hydroxylated m-HfO$_2$(-111) slab with 2.3 singly coordinated and 2.3 bridge-bonded OH groups per nm² of surface, surface Hf atom (bonded to 6 O, and to O of the adsorbate; 1.6 Å below the adsorbate-free surface's top heavy atom) beside the adsorbed product of the step O-Zr(C5H5)(NMe2)2* + H2O → O-Zr(C5H5)(NMe2)(OH)* + HNMe2 (earlier: ZrCp(NMe2)3 binds at O-H and loses NMe2 as HNMe2), adsorbed at a surface density of 0.76 × 10¹⁴ per cm² by r2SCAN+rVV10 (remark: the product may have lower forms) → shortest Hf–O bond 2.02 Å, max. Hf-O bond distance 2.25 Å, r(Hf_surf–O_ads) 2.16 Å